Calculated properties

When monoclinic MgGaF5 (space group C2/c) is calculated with G0W0@r2SCAN, the calculated excess of the least direct gap over the band gap by G0W0, before the exciton is 0.00 eV.
When tetragonal Zr5Au3 (space group P4/mmm) is calculated with r²SCAN, the bulk modulus is 129 GPa.